Computed values

We ran r2SCAN with HSE06 band edges on interstitial H in CuAu-ordered GaAlAs2 (space group P-4m2) (an ordered alloy, in the growth that favours it most, with chemical potentials relative to the elements of -0.71 eV for H) (remark: a lower state may be missing; not checked against measurements) and found that its energy of formation for net charge +1 with the electron chemical potential at the VBM is 1.23 eV, its energy of formation for net charge -1 with the electron chemical potential at the VBM is 2.98 eV and its formation energy (EF = Eg/2) is 2.06 eV.